Compound & System & Method & Remark & Result \\
\hline
H in-diffusion saddle point at the (111)-oriented Cu surface & the most weakly bound atom of an adsorbed layer of 15.8 H atoms/nm² (8 per cell), with the others left on the surface, between its most stable site up to 2.15 Å deep and that 2.15 to 4.3 Å deep & rev-vdW-DF2 & the saddle leads to a state with another adatom moved & height of H above the clean surface's top atoms -1.22 Å; distance from H to the nearest Cu 1.62 Å; distance from H to the nearest other H of the layer 2.49 Å; Bader charge of H -0.21 e \\
subsurface interstitial H under the Ni-terminated δ-Ni2Si(100) surface & axes b < a < c, 1.9 H atoms/nm², most stable site 2.15 to 4.3 Å deep & rev-vdW-DF2 & - & height of H above the clean surface's top atoms -3.90 Å; distance from H to the nearest Ni 1.65 Å; distance from H to the nearest Si 1.93 Å; Bader charge of H -0.18 e \\
Rh(111) with one Rh atom 4.3 Å below the surface replaced by H & H sits at the side of the vacancy, whose formation is included & rev-vdW-DF2 & - & height of H above the clean surface's top atoms -4.71 Å; displacement of H from the lattice site 1.24 Å; distance from H to the nearest Rh 1.82 Å; Bader charge of H -0.07 e; largest displacement of a host atom 0.06 Å \\
interstitial H in the W(110) subsurface & the most weakly bound atom of an adsorbed layer of 15.8 H atoms/nm² (9 per cell), with the others left on the surface, most stable site up to 2.15 Å deep & rev-vdW-DF2 & metastable, as a structure with another adatom moved lies lower & height of H above the clean surface's top atoms -0.33 Å; distance from H to the nearest W 1.85 Å; distance from H to the nearest H 2.11 Å; distance from H to the nearest other H of the layer 2.11 Å; Bader charge of H -0.49 e \\
H in-diffusion saddle point at the (111)-oriented Ir surface & the most weakly bound atom of an adsorbed layer of 10.3 H atoms/nm² (6 per cell), with the others left on the surface, between its most stable site on the surface and that up to 2.15 Å deep & rev-vdW-DF2 & the saddle leads to a state with another adatom moved & height of H above the clean surface's top atoms -1.13 Å; distance from H to the nearest Ir 1.65 Å; distance from H to the nearest other H of the layer 2.57 Å; Bader charge of H -0.02 e \\